r2SCAN run on Sr2CuMnO3S in P4/nmm finished: shear modulus of elasticity = 56.1 GPa, modulus of elasticity in tension = 142 GPa, ν = 0.27, mass density = 5.29 g cm⁻³, bulk modulus = 99.7 GPa, universal anisotropy index A^U = 0.22
r2SCAN run on Ti5Ga2As in Amm2 finished: shear modulus of elasticity = 85.7 GPa, modulus of elasticity in tension = 212 GPa, ν = 0.24, mass density = 5.85 g cm⁻³, bulk modulus = 134 GPa, universal anisotropy index A^U = 0.10
r2SCAN run on Ca2(O2)F2 in C2/m finished: shear modulus of elasticity = 44.9 GPa, modulus of elasticity in tension = 116 GPa, ν = 0.29, mass density = 3.18 g cm⁻³, bulk modulus = 94.3 GPa, universal anisotropy index A^U = 0.41
r2SCAN run on Ca2Co5B4 in Fmmm finished: shear modulus of elasticity = 102 GPa, modulus of elasticity in tension = 255 GPa, ν = 0.25, mass density = 5.63 g cm⁻³, bulk modulus = 167 GPa, universal anisotropy index A^U = 0.16